Simulation summary

r2SCAN (VASP, on a learned potential's structure, mesh: 4) gives the Si jump Si²⁺ → O → Si⁴⁺ in Si(001)/SiO2 interface model A (across no. 19, Si-O-Si bond angle of 144°) a form. energy w.r.t. the atom in c-Si of 4.35 eV.
hybrid DFT (HSE06) predicts that oxygen diffusion via O–Si⁴⁺–O around site 1 of amorphous SiO2 model A (Si–O–Si bond angles of 119° and 138°) has an energy difference for the hop (final minus initial) of 0.190 eV and a migration energy barrier of 2.36 eV.
r2SCAN (our DFT code, on a learned potential's structure, mesh ang: 28, transmission mesh ang: 130) predicts that the S-doped Cu Σ5(210) grain boundary (substitution at the loose site) has a resistance-area product of 0.857 fΩ m².
r2SCAN (VASP, on a learned potential's structure, cutoff ev: 450, mesh ang: 32, semicore: True) predicts that a Σ13(510) GB in Mo has a grain boundary energy of 1.962 J/m^2.